First-principles data

Ba<sub>2</sub>Al<sub>2</sub>Ge<sub>2</sub>P (C2/m, #12) was studied in DFT-r2SCAN, where its field gradient Vzz (Ba) equals 8.97 ×10²¹ V/m², its field gradient's asymmetry (Ba) equals 0.06, its quadrupole coupling size (Ba) equals 51.2 MHz, its highest NQR line (Ba) equals 25.6 MHz, its field gradient Vzz (Al) equals 0.40 ×10²¹ V/m² and its field gradient's asymmetry (Al) equals 0.03.

BiNi<sub>2</sub>ScO<sub>6</sub> (R3, #146) was studied in r2SCAN+U, where its mean Bader charge (Bi) equals 2.56 e, its mean Bader charge (Ni) equals 1.32 e, its mean Bader charge (Sc) equals 2.13 e and its mean Bader charge (O) equals -1.22 e.

Sc<sub>2</sub>MgGa (Fm-3m, #225) was studied in DFT-r2SCAN, where its colour CIELAB (L*) equals 78, its colour CIELAB (a*) equals 2, its colour CIELAB (b*) equals 3 and its colour CIELAB (C*) equals 4.

K3TlI4 (I4/mmm) was studied in r2SCAN+rVV10, where its distance to the next valence band equals 0.94 eV.